DFT results

| crystal | case | method | remark | adsorption energy of the intact molecule, negative when bound [eV] |
|---|---|---|---|---|
| clean Ru(0001) surface | bis(ethylcyclopentadienyl)ruthenium adsorbed on a full inhibitor layer of (dimethylamino)trimethylsilane (bound by SiMe3(NMe2) → SiC5H14N* + ½ H2; 1.9 per nm²), less one molecule per cell,, 1.57 nm² periodic slab model | rev-vdW-DF2//r2SCAN+rVV10 | not checked against measurements | -0.58 |